DFT results

bct C [I4/mmm], neutral F interstitial, 32-atom cell, from the pure elements
functional: r²SCAN
remark: doubtful: it includes the strain energy of another functional's geometry
formation energy E_f: 8.23 eV

lead selenide, (001)-oriented slab, approx. thickness 9 Å, Sn instead of the outermost Pb
functional: HSE06@PBE
VBM depth below vacuum: 4.44 eV